r2SCAN+rVV10 predicts that Cm2SiCl2 (space group P-3m1) has a Cm–Cl nearest-neighbor distance of 2.86 angstrom and a Cm–Si nearest-neighbor distance of 2.91 angstrom. DFT-r2SCAN gives AuSnSe2 (space group R-3m) a minimum gold–selenium bond distance d_min of 2.79 angstrom and a minimum tin–selenium bond distance d_min of 2.88 angstrom. DFT-r2SCAN predicts that alpha-LiAlH4 (space group P21/c) has a minimum aluminum–hydrogen bond distance d_min of 1.61 angstrom and a minimum lithium–hydrogen bond distance d_min of 1.85 angstrom. DFT-r2SCAN gives Ca2In (space group Pnma) a minimum calcium–indium bond distance d_min of 3.22 angstrom. DFT-r2SCAN gives BaZnSbH (space group P3m1) a minimum zinc–hydrogen bond distance d_min of 1.70 angstrom, a minimum barium–hydrogen bond distance d_min of 2.68 angstrom and a minimum zinc–antimony bond distance d_min of 2.70 angstrom. DFT-r2SCAN predicts that CsGdW2O8 (space group P-3m1) has a minimum tungsten–oxygen bond distance d_min of 1.74 angstrom, a minimum gadolinium–oxygen bond distance d_min of 2.28 angstrom and a minimum cesium–oxygen bond distance d_min of 3.27 angstrom. r2SCAN+U gives MnInPuCl6 (space group P-31c) a minimum manganese–chlorine bond distance d_min of 2.56 angstrom, a minimum plutonium–chlorine bond distance d_min of 2.74 angstrom and a minimum indium–chlorine bond distance d_min of 3.19 angstrom. r2SCAN+rVV10 predicts that Rb2Sn2SbP (space group P3m1) has a minimum tin–phosphorus bond distance d_min of 2.71 angstrom, a minimum tin–antimony bond distance d_min of 2.85 angstrom, a minimum rubidium–phosphorus bond distance d_min of 3.37 angstrom and a minimum rubidium–antimony bond distance d_min of 3.61 angstrom.